DFT results

Task: estimate the LAK ΔSCF on r²SCAN geometries result for an O atom (neighbours Ga at 1.88 Å (which has 4 O), In at 2.04 Å (4 O), In at 2.19 Å (4 O); 3.09 Å from the defect) at an O vacancy (charge +2; the missing O was bonded to 1 In, 1 Ga and 1 Zn; nearest metals In at 2.4 Å, Zn at 2.5 Å, Ga at 3.0 Å, Ga at 3.4 Å and Zn at 3.8 Å) in low-density a-InGaZnO$_{4}$ (ρ = 4.75 g/cm³) (remark: not checked against measurements; a learned potential made the glass; includes a lasting rearrangement of the glass; without the cell's charged background, about 0.2 eV higher per unit of positive charge).
Answer: core-level O 1s binding-energy shift (relative to its element's mean in the defect-free film) 0.52 eV